Computed values

Formula & Symmetry & System & Theory & Result & measured \\
\hline
Tl$_{2}$CdInTe$_{5}$ & #44 & - & r2SCAN+rVV10, from the optical spectrum & free-carrier plasma energy 3.99 eV & - \\
HgSc2S4 & Fd-3m & temperature: 300 & PET-OMat, anharmonic (SCPH), static frequency at 300 K, on a structure that the potential relaxed and DFT didn't & static-limit frequency of the softest q = 0 optical phonon at 300 K from SCPH with a machine-learned force field 51 cm^-1 & - \\
Ba$_{2}$ZnAlGe$_{2}$ & #187 & - & anisotropic Eliashberg theory in PBEsol & anisotropic Eliashberg T$_{c}$ 5.8 K & - \\
YMoB2 & Pnma & - & r²SCAN & volumetric mass density 6.49 g/cm³; signed distance to the hull of all other phases (positive above) 68 meV atom⁻¹; atomisation energy per atom 6.01 eV atom⁻¹; density of states at the Fermi level 0.47 per eV per atom & - \\
TlSe (thallium monoselenide) & #166 & - & linear response in r2SCAN & EPC constant λ 0.45 & - \\
Ba$_{2}$Cu$_{2}$Ga & #164 & - & linear response in PBEsol & EPC constant λ 0.70 & - \\
Rb$_{7}$CaLu$_{6}$F$_{27}$ & #71 & - & r²SCAN & low-frequency dielectric constant 7.0 & - \\
zinc-blende GaP & F-43m & carriers: holes & full matrix elements in PBEsol, on HSE06's bands & μ$_{p}$ (full-matrix-element calculation) 270 cm²/(V s) & - \\
LiMg$_{2}$Ga & #139 & - & r²SCAN & heat of formation -0.18 eV atom⁻¹ & - \\
AgHg$_{2}$TaF$_{6}$ & #162 & - & r2SCAN+rVV10 & volume 15.7 A^3/atom & - \\
NaCl-type tin selenide & - & - & HSE06+D3 & volumetric mass density 6.38 g/cm³ & SnSe (Pnma): density = 6.179 g/cm³ \\
HoLu$_{3}$ & #194 & without spin polarization & r²SCAN & volume 29.8 A^3/atom & - \\